First-principles data

LaPd4Sn2 in P4_2/mnm / rev-vdW-DF2 (remark: doubtful: it includes the strain energy of another functional's geometry) / ΔH_f: -0.56 eV/atom
WAlO4 in P21/c / HSE06 (remark: doubtful: it includes the strain energy of another functional's geometry) / ΔH_f: -2.34 eV/atom
BaGeTe3 in P-1 / r2SCAN (remark: doubtful: it relaxed to a cell whose proportions differ from the given one's by over 8%) / ΔH_f: -0.84 eV/atom
BiSbSTe2, free-standing 2D crystal / PET-MAD-S 1.6+D3(BJ) (machine-learned potential) / ΔH_f: -0.24 eV/atom
Al3B5N5P3 in Cm, sheet, 1 layer / PET-MAD-S 1.6+D3(BJ) (machine-learned potential) / ΔH_f: -0.64 eV/atom
HfTaSe2Te2 in Cm, free-standing 2D crystal, 1 ML / optB86b-vdW (remark: doubtful: it includes the strain energy of another functional's geometry) / ΔH_f: -0.68 eV/atom
Ba2PbPdO4 in I4/mmm / r2SCAN / ΔH_f: -1.92 eV/atom
BaSn2O3 in Imma / r2SCAN / ΔH_f: -1.99 eV/atom
La3Ni2IrZn3 in P-6 / PET-OMat-S (machine-learned potential) / ΔH_f: -0.49 eV/atom
ScPd2Zn3 in P6/mmm / LDA (remark: doubtful: it includes the strain energy of another functional's geometry) / ΔH_f: -0.57 eV/atom
Ag8Sn3 in C2/m / r2SCAN / ΔH_f: 0.05 eV/atom
YSeF in P6_3/mmc / vdW-DF-cx (remark: doubtful: it includes the strain energy of another functional's geometry) / ΔH_f: -3.00 eV/atom
Mn2Fe4Co in R3m / r2SCAN / ΔH_f: 0.11 eV/atom
Os4SiGe3 in R3 / PBEsol / ΔH_f: -0.04 eV/atom
NiCu4Al5 in P4/mmm / mBEEF (remark: doubtful: it includes the strain energy of another functional's geometry) / ΔH_f: -0.38 eV/atom
ScGaAl8N10 in C2/m / HSE06 / ΔH_f: -1.30 eV/atom